First-principles data

HSE predicts that C5 Ti4 W1 (I4/m) has an electronic DOS in a window of about ±0.2 eV centered on the Fermi energy of 0.213 states/eV per atom.

r²SCAN predicts that Br2 O2 S1 Sr4 (C2/m) has a formation energy of -2.67 eV per atom.

GGA-PBEsol predicts that Al2 As3 Ga3 P2 (Cm) (under +1.5% shear between [001] and [010]) (remark: without LO-TO splitting) has a highest-frequency Γ mode without LO–TO splitting of 426 cm^-1.

r²SCAN gives Be2 Se5 Sn1 Zn2 (Imm2) a volume per atom of 22.3 Å³ per atom.

SevenNet-0 (machine-learned potential) predicts that O1 Sr3 Zn1 (Pm$\bar{3}$m) has a formation energy of -1.23 eV per atom.

AFQMC predicts that barium bromoiodide (F$\bar{4}$3m) has an atomization energy per atom of 3.865 eV per atom.

r²SCAN predicts that hcp Pt (P63/mmc) has a lowest optical-branch frequency at the BZ center (negative for an imaginary mode) of -35.23 cm^-1.

r2SCAN-L gives As1 C1 Ti1 W1 (P$\bar{6}$m2) a formation energy of -0.50 eV per atom.

GGA-PBEsol predicts that Al1 Au2 Ba1 Zn1 (I$\bar{4}$m2) has a calculated E$_g$ of 0.00 eV.

HSE predicts that V1 W2 (I4/mmm) (under +3% shear between [001] and [110]) has an electronic DOS in a window of about ±0.2 eV centered on the Fermi energy of 0.391 states/eV per atom, an average Fermi velocity of 7.491 10⁵ m/s, a strain energy per atom of 3.153 meV per atom and a shear stress σ$_s$ of 2.260 GPa.

GGA-PBEsol predicts that Cu1 Mg1 Rh1 Y1 (F$\bar{4}$3m) has an electrical resistivity at 300 K of 28.0 μΩ-cm.

SevenNet-l3i5 (machine-learned potential) predicts that Mg3CdO4 (P-6m2) has a volume per atom of 12.8 Å³ per atom.